Calculations on PtMo3Hf2 in #166 (using the Hf2Ta3Pt cell parameters) with PBEsol (remark: without LO-TO splitting) yield a top optical phonon of 252 cm⁻¹.

Calculations on ScPS in #129 (using the ScAsS cell parameters) with HSE06 (remark: without LO-TO splitting) yield a top optical phonon of 278 cm⁻¹.

With PET-OMAD-S (machine-learned potential), we obtain for Sn2TlRbCl6 in #146 (using the RbTlPb2Cl6 cell parameters) (remark: without LO-TO splitting) a top optical phonon of 237 cm⁻¹.

Calculations on SrPbCl4 in P4/mmm with LDA (remark: without LO-TO splitting) yield a top optical phonon of 217 cm⁻¹.